Hg2Cd3S4Se (R3m) by PET-OMat-S (machine-learned potential) (remark: without LO-TO splitting) → top optical phonon 274 cm⁻¹
CsRbLi2ZrSe4 (P2, #3) by r²SCAN → lowest optical phonon at the zone centre (negative if imaginary) 24.47 cm⁻¹
Y3Ru2Pt (P4/mmm, #123) by GGA-PBEsol → density of states within about 0.2 eV of the Fermi level 0.365 states/eV per atom, shear modulus (Hill average) 51.64 GPa, Young's modulus (Hill average) 136.4 GPa, elastic constant C11 214.3 GPa, elastic constant C12 82.24 GPa, elastic constant C13 84.77 GPa
Pb5SSe2Te2 (R3m, #160) by GGA-PBEsol → energy of formation -0.47 eV per atom
In2C3N6 (C2/m, #12), -1.5% uniaxial strain along [100] by r2SCAN+D4 → energy relative to the unstrained cell 0.599 meV/atom, uniaxial stress, positive in tension -1.122 GPa
MgHgO2 (R-3m, #166), +1% uniaxial strain along [1-100] by r²SCAN → volume 13.4 Å³ per atom
Cs2RbI3 (P-3m1) by mBEEF → volume 57.7 Å³ per atom
HgCdSSe (P6_3mc, #186) by PET-OMat-S (machine-learned potential) → elastic constant C44 12.96 GPa, Poisson's ratio (Hill average) 0.354, longitudinal speed of sound in a polycrystal 3.272 km/s, transverse speed of sound in a polycrystal 1.554 km/s, elastic Debye temperature 170.5 K
GaAlSe3 (Cc, #9) by SCAN+rVV10 → mean electron mass 0.22 electron masses
Li5VO5 (C2/m, #12) by vdW-DF-cx (remark: doubtful) → mean electron mass 1.28 electron masses
Sn2Ge3SeTe4 (Imm2) by GGA-PBEsol (remark: without LO-TO splitting) → top optical phonon 159 cm⁻¹
In2Ga3N5 (I-4m2, #119) by PET-OMat-S+D3(BJ) (machine-learned potential) (remark: without LO-TO splitting) → top optical phonon 647 cm⁻¹
Sr4BiMoH4 (Cmmm, #65) by r²SCAN → density 4.677 g/cm³, mean distance to the nearest neighbour 2.677 Å, lattice constant a 5.722 Å, lattice constant b 14.30 Å, lattice constant c 5.721 Å, mean distance from Bi to its 20 nearest neighbours 3.896 Å
SrCa2NSb (P4/mmm, #123) by GAM → shear modulus (Hill average) 39.46 GPa, Young's modulus (Hill average) 91.95 GPa, elastic constant C11 96.26 GPa, elastic constant C12 27.44 GPa, elastic constant C13 18.57 GPa, elastic constant C33 90.95 GPa
ZrRuFePb (F-43m, #216) by r2SCAN+rVV10 → volume 16.3 Å³ per atom
Sr2GeS4 (P2_1/m, #11) by GGA-PBEsol → volume 24.4 Å³ per atom
TiSn3Se8 (P2/m), +2.4% uniaxial strain along [100] by rVV10 → lowest optical phonon at the zone centre (negative if imaginary) -70.66 cm⁻¹
Mo4AuC2As (P-6m2, #187) by r2SCAN-L → calculated band gap 0.00 eV
PbSn2S2Se (Cmc2_1, #36) by GGA-PBEsol → lowest optical phonon at the zone centre (negative if imaginary) 37.04 cm⁻¹
AlB3P2As2 (Cmm2, #35) by r2SCAN-L → energy of formation -0.13 eV per atom
Y3AlSb4 (R3m, #160) by r²SCAN → volume 38.5 Å³ per atom
Ca2ZnTe3 (P-3m1, #164) by r²SCAN → density 4.965 g/cm³, mean distance to the nearest neighbour 3.047 Å, lattice constant a 4.350 Å, lattice constant c 10.78 Å, mean distance from the Zn site to its 6 nearest neighbours 2.950 Å
Pb3Zn2S2Se3 (R3m) by r2SCAN+rVV10 → volume 23.9 Å³ per atom
MgAg6Al (P-6m2, #187) by DFT-LDA → density of states within about 0.2 eV of the Fermi level 0.332 states/eV per atom
BaSrTe2 (R-3m), +3% uniaxial strain along [11-20] by r²SCAN (remark: without LO-TO splitting) → top optical phonon 130 cm⁻¹
Sr3P2 (P-3m1, #164) by PET-MAD-S 1.6 (machine-learned potential) (remark: doubtful: it relaxed to a cell whose proportions differ from the given one's by over 8%) → volume 31.2 Å³ per atom
MnGaSn (I4mm) by DFT-LDA → density of states within about 0.4 eV of the Fermi level 0.768 states/eV per atom, largest spin moment on one atom 2.936 μB
Sn3Ge3SeS3Te2 (Cm, #8) by GGA-PBEsol → volume 24.5 Å³ per atom
Y3LuCo4 (Cm), at 5 GPa by PET-MAD-S 1.6 (machine-learned potential) (remark: without LO-TO splitting) → top optical phonon 292 cm⁻¹
Sc2SnSe3S (Cm, #8) by GGA-PBEsol → shear modulus (Hill average) 24.47 GPa, Young's modulus (Hill average) 63.01 GPa, highest zone-centre vibration of the computed cell 305.1 cm⁻¹, energy of mixing from Sc2SnSe4 and Sc2SnS4 in the C2/m structure -3.490 meV/atom, Poisson's ratio (Hill average) 0.288, longitudinal speed of sound in a polycrystal 4.263 km/s
Ni5Cd (P4/mmm) by GGA-PBEsol → bulk modulus 186 GPa
BaCaAg2P2 (P-3m1, #164) by PET-OMAD-S (machine-learned potential) → lowest optical phonon at the zone centre (negative if imaginary) 64.05 cm⁻¹